HSE06 run on NbOCl2 (space group C2) finished: computed lowest direct bandgap = 1.96 eV, computed band gap with SOC = 1.87 eV
r2SCAN run on BaRh8Ga6Bi2 (space group P4/mmm) finished: ΔH_f = -0.67 eV/atom
G0W0 with the Wannier-Mott model (from r²SCAN) run on Pb2HfO6 (space group Pbcn) (remark: with the binding by the Wannier-Mott model) finished: computed optical bandgap at the G0W0/BSE level = 1.99 eV, lowest direct exciton energy (G0W0+BSE) = 1.99 eV
PBEsol run on (10-13) Sc3Ni7B2 surface (space group P63/mmc), spin-restricted finished: surface energy = 2.35 J/m2
r²SCAN+U run on Mg2HfTiO6 (space group Ibca) finished: density = 5.59 g/cm^3, energy relative to the most stable decomposition products = 47 meV atom⁻¹
r2SCAN run on CuAgAl (space group P2/m) finished: rigidity modulus = 36 GPa, elastic modulus (E) = 98 GPa
r2SCAN run on MnCu5Sn2 (space group Amm2) finished: ΔH_f = 0.02 eV/atom
r2SCAN run on Tm2V61C60H3 (space group C2/m) finished: ΔH_f = -0.53 eV/atom
the study of adsorption in HSE06+D4 (starting from r²SCAN's structures) run on (1 2 0) Y2TeO6 surface (space group P212121), slab: large finished: ΔE_ads(OH) at the HSE06-D4 level = 0.38 eV
r²SCAN+rVV10 run on NaTeOF5 (space group P4/n) finished: mean atomic volume = 14.3 Å^3/atom
r2SCAN run on TiNb3In10 (space group Amm2) finished: incompressibility = 93 GPa
r2SCAN run on Sr7AgPd8F48 (space group P-1) finished: density = 4.38 g/cm^3, energy relative to the most stable decomposition products = 35 meV atom⁻¹, E_coh = 3.79 eV/atom
r²SCAN+rVV10 run on Sr2BeSb2 (space group Ibam) finished: mean atomic volume = 29.8 Å^3/atom
r2SCAN run on Ta2WC3 (space group P-6m2) finished: incompressibility = 353 GPa
r2SCAN run on (0 0 1) FeCoP surface (space group Pnma) finished: surface energy = 1.98 J/m2
r²SCAN+rVV10 run on (2 0 1) Cs4Bi2O5 surface (space group C2/m) (remark: may be polar) finished: surface energy = 0.32 J/m2